Simulation summary

Compound; Space group; Theory; Resistivity ρ at 300 K [μΩ cm]
NaRuP; P4/nmm, no. 129; PBEsol; 16.9